DFT results

Within transition-state theory on HSE06-D3(BJ)//r²SCAN+rVV10, the reaction O-[C4H12NSi]* + HfI4 → O-HfI3* + [C4H12NSi]I at a full inhibitor layer of bis(dimethylamino)dimethylsilane (bound by SiMe2(NMe2)2 + H* → SiC4H12N* + C2H7N; 1.7 per nm²), less one molecule per cell, on amorphous HfO2 with 6.7 OH per 100 Å² of surface (A = 1.19 nm², P = 10 Pa) (remark: not checked against measurements; one patch of a glass that a learned potential made; with estimated vibrations) is found to have a log10 of the rate constant of the reaction from the adsorbed state in s⁻¹ (250 °C) of -2.7.

Within transition-state theory on rev-vdW-DF2//r²SCAN+rVV10, the reaction [CHO2]* + HfCl4 → Cl* + [CHO2]HfCl3 at a full inhibitor layer of HCOOH (bound by HCOOH + OH* → CHO2* + H2O; 4.1 per nm²), less one molecule per cell, on amorphous SiO2 with 4.1 OH per 100 Å² of surface (A = 1.45 nm², P = 10 Pa) (remark: not checked against measurements; an unconfirmed saddle; one patch of a glass that a learned potential made; the slab has a lower form; with estimated vibrations) is found to have a log10 of the rate constant of the reaction from the adsorbed state in s⁻¹ (250 °C) of 5.5.

Within transition-state theory on optB88-vdW//r²SCAN+rVV10, the reaction O-H* + MoCl5 → O-MoCl4* + HCl at a full inhibitor layer of methanesulfonic acid (bound by MeSO3H + OH* → CH3SO3* + H2O; 3.6 per nm²) on amorphous Al2O3 with 7.2 OH per 100 Å² of surface (A = 1.11 nm², P = 10 Pa) (remark: not checked against measurements; a surface atom is drawn up, over an unknown barrier; an unconfirmed saddle; one patch of a glass that a learned potential made; other bonds change too; the slab has a lower form; with estimated vibrations) is found to have a log10 of the rate constant of the reaction from the adsorbed state in s⁻¹ (400 °C) of -0.2.

Within transition-state theory on HSE06-D3(BJ)//r²SCAN+rVV10, the reaction N-H* + Ru(tmm)(CO)3 → N-Ru(CO)3(tmm·H)* (Ru(tmm)(CO)3 = tricarbonyl(trimethylenemethane)ruthenium) at a full inhibitor layer of acetylacetone (enol) (bound by Hacac + NH2* → C5H7O2* + NH3; 3.4 per nm²), less one molecule per cell, on amorphous Si3N4 surface with 4.3 NH2 nm⁻² and 4.3 NH nm⁻² (A = 1.16 nm², P = 10 Pa) (remark: not checked against measurements; its edge-sharing tetrahedra may be unusually reactive; one patch of a glass that a learned potential made; the slab has a lower form; with estimated vibrations) is found to have a log10 of the rate constant of the reaction from the adsorbed state in s⁻¹ (250 °C) of -15.1.

Within transition-state theory on HSE06-D3(BJ)//r²SCAN+rVV10, the reaction MoOF5* + H2 → MoHF5(OH)* on amorphous TiO2 with 4.1 OH per nm², carrying the product of O-H* + MoF6 → O-MoF5* + HF (with that O pulled off the surface in the product's settled form) (1.46 nm² cell, gas at 10 Pa) (remark: not checked against measurements; one patch of a glass that a learned potential made; the precursor's own reaction is doubtful; the reference surface relaxed to a lower form; with estimated vibrations) is found to have a log10 of the rate constant of the reaction from the adsorbed state in s⁻¹ (250 °C) of -12.4.

Within transition-state theory on optB88-vdW//r²SCAN+rVV10, the reaction Hf(NMe2)4 → C8H23HfN4* + H* (by C-H scission; Hf(NMe2)4 = tetrakis(dimethylamido)hafnium) at a full inhibitor layer of trichloro(propyl)silane (bound by Si(nPr)Cl3 → SiC3H7* + 3 Cl*; 1.3 per nm²) on clean W(110) (A = 1.48 nm², P = 10 Pa) (remark: not checked against measurements; the inhibitors move aside, over an unknown barrier; with estimated vibrations) is found to have a log10 of the rate constant of the reaction from the adsorbed state in s⁻¹ (250 °C) of 4.3.

The reaction Ru(EtCp)2 → C14H17Ru* + H* (by C-H scission, with the H going to the surface's N; Ru(EtCp)2 = bis(ethylcyclopentadienyl)ruthenium) on bare TiN(100) (1.16 nm² cell, gas at 10 Pa) was studied in transition-state theory on rev-vdW-DF2//r²SCAN+rVV10 (remark: this method missed its lab check on sticking probabilities; crowded by its periodic images; its electronic state is in doubt; with estimated vibrations), where its log10 of the rate constant of the reaction from the adsorbed state in s⁻¹ (250 °C) equals 4.9.

Within transition-state theory on rev-vdW-DF2//r²SCAN+rVV10, the reaction O-H* + Hf(NMe2)4 → O-Hf(NMe2)3* + HNMe2 (Hf(NMe2)4 = tetrakis(dimethylamido)hafnium) at a full inhibitor layer of aniline (bound by aniline + OH* → C6H6N* + H2O; 3.8 per nm²), less one molecule per cell, on disordered RuO2 layer on Ru(0001), with 3.8 OH per nm² (a model of ruthenium's native oxide) (A = 1.57 nm², P = 10 Pa) (remark: not checked against measurements; from a constrained structure, not a true saddle; its electronic state is in doubt; one patch of a glass that a learned potential made; the top may be a constrained point on the way into the layer; with estimated vibrations) is found to have a log10 of the rate constant of the reaction from the adsorbed state in s⁻¹ (250 °C) of 3.4.

The reaction Ru(tmm)(CO)3 → Ru(tmm)(CO)2* + CO* (Ru(tmm)(CO)3 = tricarbonyl(trimethylenemethane)ruthenium) at a full inhibitor layer of pivalic acid (bound by tBuCOOH → C5H9O2* + ½ H2; 3.8 per nm²), less one molecule per cell, on clean Ru(0001) (A = 1.57 nm², P = 10 Pa) was studied in transition-state theory on rev-vdW-DF2//r²SCAN+rVV10 (remark: not checked against measurements; from a constrained structure, not a true saddle; the inhibitors move aside, over an unknown barrier; the rate leaves out the wait in a deeper state, so may be far too fast; the top may be a constrained point on the way into the layer; with estimated vibrations), where its log10 of the rate constant of the reaction from the adsorbed state in s⁻¹ (250 °C) equals 4.7.